First-principles data

According to r²SCAN+rVV10, the etch step HBr(g) → Br (on 2 Sr) + H (on 1 O) (HBr splitting its H-Br bond, starting over Sr and O) on SrO termination of the clean tetragonal SrTiO₃(001) surface (1.21 nm² surface cell) (remark: not checked against measurements; no saddle was found) has an activation barrier (from the start of the path) of 0.00 eV.

According to HSE06-D3(BJ)//r²SCAN+rVV10, the etch step (*O)SiF3 + HBr(g) → *OH + SiBrF3(g) (HBr breaking the last Si-O back bond; once the site has reacted with 2 HF) on OH-terminated SiO₂(101) (α-cristobalite, single silanols, 4.9 OH nm⁻²) (1.63 nm² surface cell) (remark: r2SCAN+rVV10 missed its lab check on barriers; a higher saddle may lie on the way; the saddle covers only a later part of the step) has an activation barrier (from the start of the path) of 1.33 eV, a transition-state energy (relative to the separated reactants) of 0.94 eV and an overall barrier (largest rise from any state to a later one, desorption included) of 1.33 eV.

At the rev-vdW-DF2//r²SCAN+rVV10 level, the reaction H* + H* → H2(g) (recombinative desorption) at the two atoms of one dimer (Ge-H and Si-H) on hydrogen-passivated germanium (001) surface with 2×1 periodicity (2.56 nm² surface cell) (remark: r2SCAN+rVV10 missed its lab check on barriers; a higher saddle may lie on the way; other bonds change too; the surface rearranged as it relaxed) shows an activation barrier of 1.96 eV and a reverse barrier (from the adsorbed products) of 0.66 eV.

At the optB88-vdW//r²SCAN+rVV10 level, the reaction O-H* + B2H6 → O-B2H5* + H2 on a-HfO₂ with an OH site density of 6.7 sites/nm² (1.19 nm² supercell) (remark: r2SCAN+rVV10 missed its lab check on barriers; a lower path may exist; one patch of a glass that a learned potential made; other bonds change too) shows an activation barrier (from the adsorbed state) of 0.84 eV, a transition-state energy (relative to the separated reactants) of 0.23 eV and a largest barrier from a minimum on the path itself of 1.09 eV.

According to rev-vdW-DF2//r²SCAN+rVV10, the reaction N-H* + TiCl4 → N-TiCl3* + HCl (first ligand exchange) on TiN(111), with a full layer of NH in the places of the next N (0.93 nm² cell) (remark: r2SCAN+rVV10 missed its lab check on barriers; a higher saddle may lie on the way; a lower path may exist) has an activation barrier (from the adsorbed state) of 0.74 eV, a transition-state energy (relative to the separated reactants) of -0.15 eV, a reverse barrier (from the adsorbed products) of 0.65 eV and an overall barrier (largest rise from any state to a later one, desorption included) of 1.03 eV.

At the ωB97M-V//r²SCAN+rVV10 level, the etch step *GaF + HF(g) → *GaF-F + H (on 1 N) (HF splitting its H-F bond) on GaN(0001), with three F for every four top Ga atoms (at a site where one N atom starts bonded to Ga at 1.95, Ga at 1.95, Ga at 1.95, Ga at 1.97 Å, 1.05 nm² cell) (remark: not checked against measurements; a higher saddle may lie on the way; a lower path may exist; the polar slab has an unscreened field; the saddle covers only a later part of the step) shows an activation barrier (from the adsorbed state) of 1.44 eV and a transition-state energy (relative to the separated reactants) of 0.26 eV.

According to rev-vdW-DF2//r²SCAN+rVV10, the etch step H(g) → H (on its neighbour Si), with the surface's Si-Si parted (the first reaction of H• near the Si-Si back bond of (*Si)2(*SiCl)SiCl) on Si(100)-(2×1):Cl with one Cl on each dimer atom (1.18 nm² surface cell) (remark: r2SCAN+rVV10 missed its lab check on barriers; a lower path may exist; another bond may react more easily; semilocal DFT tends to lower or remove radicals' barriers; the saddle may be that of another motion) has an activation barrier (from the adsorbed state) of 0.02 eV, a transition-state energy (relative to the separated reactants) of -0.04 eV, a reverse barrier of 1.06 eV and an overall barrier (largest rise from any state to a later one) of 0.02 eV.

According to ωB97M-V//r²SCAN+rVV10, the reaction O-H* + Mo(NtBu)2(NMe2)2 → O-Mo(NtBu)2(NMe2)* + HNMe2 (Mo(NtBu)2(NMe2)2 = bis(tert-butylimido)bis(dimethylamido)molybdenum) at a full inhibitor layer of ethanol (bound by EtOH + OH* → C2H5O* + H2O; 5.4 per nm²) on a-Al₂O₃ with an OH site density of 7.2 sites/nm² (1.11 nm² supercell) (remark: not checked against measurements; a surface atom is drawn up, over an unknown barrier; an unconfirmed saddle; crowded by its periodic images; one patch of a glass that a learned potential made; the slab has a lower form) has an activation barrier (from the adsorbed state) of 2.69 eV.

At the r²SCAN on r²SCAN+rVV10 geometries level, the reaction Si-C + HF → Si-F + H-C of one molecule with one Si-C bond in amorphous Si₄₂C₁₀O₆₄ cell representing H-free SiOC with 9 at.% C (for the bond that gave the lowest TS in the search) (remark: barely checked against measurements; the glass is a bond-switching model; probably about 0.2 eV too low, to judge by coupled cluster on molecules) shows an activation barrier (from the molecule's lowest state beside the bond) of 1.29 eV.

According to RPBE//r²SCAN+rVV10, the reaction N2(g) → N2* (addition to dangling bonds; one N atom bonds to each site) at an atom of a step's edge and a top atom bonded to it (bare Si and bare C) on otherwise H-terminated 4H-SiC(000-1) with bilayer steps (2.62 nm² surface cell) (remark: r2SCAN+rVV10 missed its lab check on barriers) has an activation barrier (from the adsorbed state) of 1.29 eV, a transition-state energy (relative to the separated reactants) of 1.40 eV, a reverse barrier of 0.10 eV and an overall barrier (largest rise from any state to a later one) of 1.40 eV.

According to ωB97M-V//r²SCAN+rVV10, the reaction O-Mg(C5H5)* + H2O → O-Mg(OH)* + CpH (co-reactant's ligand exchange; following O-H* + MgCp2 → O-Mg(C5H5)* + CpH; the grafted Mg is bonded to one O and two OH of the surface) on hydroxylated (111) surface of MgO with 13.1 bridging OH nm⁻² (0.91 nm² surface cell) (remark: r2SCAN+rVV10 missed its lab check on barriers; a lower path may exist) has an activation barrier (from the adsorbed state) of 1.13 eV, a transition-state energy (relative to the separated reactants) of 0.43 eV, a reverse barrier (from the adsorbed products) of 0.46 eV and an overall barrier (largest rise from any state to a later one, desorption included) of 1.13 eV.

At the RPBE//r²SCAN+rVV10 level, the reaction Ru(dmbd)(CO)3 → Ru(dmbd)(CO)2* + CO* (Ru(dmbd)(CO)3 = tricarbonyl(2,3-dimethylbutadiene)ruthenium) on Mo(110) surface covered by half a monolayer of oxygen on triply coordinated sites in a (2×1) pattern (1.12 nm² supercell) (remark: r2SCAN+rVV10 missed its lab check on barriers; includes a rearrangement of the surface) shows an activation barrier (from the adsorbed state) of 0.21 eV.